## orthorhombic CoPd5 intermetallic in Cmmm, no. 65, (100) surface, 5.7 Å film
DFT (r2SCAN) results
density of states within about 0.2 eV of the Fermi level: 1.111 states/eV per atom
spin polarisation near the Fermi level: -44.51 %
largest spin moment on one atom: 2.421 μB

## Pt4Ni5 intermetallic, (100)-oriented slab, about 8 Å thick ({110} on the underlying cubic axes)
DFT (PBEsol) results
density of states within about 0.2 eV of the Fermi level: 1.659 states/eV per atom
spin polarisation near the Fermi level: -60.63 %
largest spin moment on one atom: 0.878 μB

## tetragonal AuCuIn4 intermetallic in P4/mmm, no. 123, (101) surface, 14.8 Å film
EV93 results
density of states within about 0.2 eV of the Fermi level: 0.408 states/eV per atom

## tetragonal lanthanum nickel bismuth arsenide LaNi2BiAs in P4/nmm, no. 129, (100) surface, 8.8 Å film
hybrid DFT (HSE06) results
remark: doubtful: the cells may differ in a second way, such as a distortion that only some of them made, so their differences needn't come from the stated change
density of states within about 0.2 eV of the Fermi level: 0.449 states/eV per atom

## Co2V2O7 in C2/m, (010) surface, 4.2 Å film
DFT (PBEsol) results
density of states within about 0.2 eV of the Fermi level: 0.714 states/eV per atom
spin polarisation near the Fermi level: -82.92 %
largest spin moment on one atom: 2.337 μB

## CeCuOS in P4/nmm
DFT (r2SCAN) results
density of states within about 0.2 eV of the Fermi level: 0.623 states/eV per atom
spin polarisation near the Fermi level: 98.20 %
largest spin moment on one atom: 0.916 μB

## MoPd7 in I4/mmm, (100) surface, 7.8 Å film
hybrid DFT (HSE06) results
density of states within about 0.2 eV of the Fermi level: 0.469 states/eV per atom

## orthorhombic Au8AgIn2 intermetallic in Immm, no. 71, (001) surface, 11.8 Å film
hybrid DFT (HSE06) results
density of states within about 0.2 eV of the Fermi level: 0.275 states/eV per atom

## LaNiGe3 in I4mm, (100) surface, 4.4 Å film
DFT (PBEsol) results
density of states within about 0.2 eV of the Fermi level: 0.549 states/eV per atom

## Ag3TeS3 in P21/m, (001) surface, 8.1 Å film
DFT (r2SCAN) results
density of states within about 0.2 eV of the Fermi level: 0.288 states/eV per atom

## hexagonal ruthenium aluminum silicide RuAl6Si2 in P-62m, no. 189, (10-10) surface, 17.5 Å film
r2SCAN+SOC results
density of states within about 0.2 eV of the Fermi level: 0.216 states/eV per atom

## monoclinic Sc3Ag2Ga4 intermetallic in C2/m, no. 12, (001) surface, 21.8 Å film
BEEF-vdW results
density of states within about 0.2 eV of the Fermi level: 0.571 states/eV per atom

## trigonal Y3PTe2 in P-3m1, no. 164, (10-10) surface, 14.3 Å film
DFT (PBEsol) results
density of states within about 0.2 eV of the Fermi level: 0.552 states/eV per atom

## rutile CrO2 in P4_2/mnm, no. 136, (100) surface, 11.0 Å film
DFT (PBEsol) results
density of states within about 0.2 eV of the Fermi level: 0.349 states/eV per atom
spin polarisation near the Fermi level: 99.88 %
largest spin moment on one atom: 2.116 μB

## tetragonal Ni8Al intermetallic in I4/mmm, no. 139, (001) surface, 7.0 Å film
DFT (r2SCAN) results
density of states within about 0.2 eV of the Fermi level: 1.202 states/eV per atom
spin polarisation near the Fermi level: -67.24 %
largest spin moment on one atom: 0.716 μB

## orthorhombic ScNiGa2 intermetallic in Cmcm, no. 63, (010) surface, 18.9 Å film
DFT (r2SCAN) results
density of states within about 0.2 eV of the Fermi level: 0.461 states/eV per atom